breakup of surface-bound CCHCHCHC into adsorbed CHCHCHC and a C adatom on the (111) face of iridium already carrying 3.9 nitrogen atoms per square nanometer, periodic surface cell of 1.03 square nanometres by rev-vdW-DF2 (remark: the barrier may be too high, as the path starts above the reactants' lowest state; the saddle has no imaginary mode on a rigid slab; the layer rearranges into a higher form than its reference, and a lower one may exist) → C···C distance in the TS, breaking bond 2.66 Å, q$_{Bader}$(ads) at the TS -0.70 e, E$_{ZPE}$(TS) − E$_{ZPE}$(IS) -0.07 eV
decomposition of adsorbed CHCCHCO to adsorbed CHCCH and adsorbed CO on Al/Ru-terminated RuAl(110) by rev-vdW-DF2 → C···C distance in the TS, breaking bond 1.81 Å, transition-state imaginary-mode wavenumber with immobile slab atoms, sign dropped 281 cm⁻¹, q$_{Bader}$(ads) at the TS -1.31 e, E$_{ZPE}$(TS) − E$_{ZPE}$(IS) -0.06 eV